Calculated properties

Compound & Symmetry & Method & Result \\
\hline
yttrium nickel phosphide Y$_{2}$NiP & P2$_{1}$/m, No. 11 & DFT (r2SCAN) & V$_{zz}$(Ni) 4.79 ×10²¹ V/m²; Ni quadrupolar asymmetry parameter η$_{Q}$ 0.07; Ni quadrupolar coupling constant C$_{Q}$ (absolute value) 18.7 MHz; Ni NQR frequency ν$_{NQR}$ (highest line) 9.38 MHz; V$_{zz}$(P) 0.72 ×10²¹ V/m²; P quadrupolar asymmetry parameter η$_{Q}$ 0.67 \\
ScPtIn & Pnma & DFT (r2SCAN) & bare plasma frequency ω$_{pl}$ 3.51 eV; RMS Fermi velocity 4.26 ×10⁵ m/s; ρλ 18.5 ×10⁻¹⁶ Ω m²; smallest intraband plasma frequency 2.84 eV; ħω_p (max) 4.00 eV; figure of merit ρλ along the optimal transport axis 15.1 ×10⁻¹⁶ Ω m² \\
BaIrZnIn2 & P4/mmm & DFT (r2SCAN) & bare plasma frequency ω$_{pl}$ 2.96 eV; RMS Fermi velocity 3.83 ×10⁵ m/s; ρλ 23.8 ×10⁻¹⁶ Ω m²; smallest intraband plasma frequency 2.81 eV; ħω_p (max) 3.25 eV; figure of merit ρλ along the optimal transport axis 21.0 ×10⁻¹⁶ Ω m² \\
ordered MnCoPdGa$_{0.5}$Al$_{0.5}$ & P$\bar{4}$m2, No. 115 & DFT (r2SCAN) & reflectance (λ = 450 nm) 41 %; reflectance (λ = 550 nm) 53 %; reflectance (λ = 633 nm) 51 %; reflectance (λ = 650 nm) 49 % \\
Ca-Sn compound Ca$_{5}$Sn$_{4}$ & Pnma, No. 62 & DFT (r2SCAN) & net spin magnetisation including spin-orbit coupling 0.18 μB per formula unit \\
PdRhSe4 & P2/m & r2SCAN+rVV10 & imaginary part of the interband dielectric function at 0.5 eV 27; imaginary part of the interband dielectric function at 0.75 eV 38; imaginary part of the interband dielectric function at 1 eV 44; imaginary part of the interband dielectric function at 1.25 eV 30; imaginary part of the interband dielectric function at 1.5 eV 24; imaginary part of the interband dielectric function at 2 eV 25 \\
Au-Ga compound Au$_{2}$Ga & P2$_{1}$/m, No. 11 & DFT (r2SCAN) & real part of the dielectric constant at a wavelength of 633 nm -10; optical dielectric constant (imaginary part, 633 nm) 20 \\
Ti-Nb-Pt compound Ti$_{3}$Nb$_{3}$Pt$_{2}$ & R32, No. 155 & DFT (r2SCAN) & density of states at the Fermi level 0.53 per eV per atom \\
rhodium gallium phosphide Rh$_{5}$Ga$_{2}$P & Pbam, No. 55 & DFT (r2SCAN) & computed energy band gap 0.00 eV \\
KMgPuCl6 & P-31c & r2SCAN+U & avg. Bader charge (K) 0.89 e; avg. Bader charge (Mg) 1.75 e; avg. Bader charge (Pu) 2.08 e; avg. Bader charge (Cl) -0.78 e \\
cesium calcium cadmium iodide CsCaCdI$_{5}$ & C2/c, No. 15 & r2SCAN+rVV10 & hull distance 49 meV/atom; atomization energy per atom 2.83 eV/atom; density 4.19 g/cc; heat of formation with spin-orbit effects included -1.363 eV/atom \\
Sc-Mg-Au compound Sc$_{2}$MgAu & P4/mmm, No. 123 & DFT (r2SCAN) & volume-normalised absorption cross-section of a small spherical particle in water over 400–700 nm 24 μm²/μm³; volume-normalised absorption cross-section of a small spherical particle in water over 700–1350 nm 6.3 μm²/μm³ \\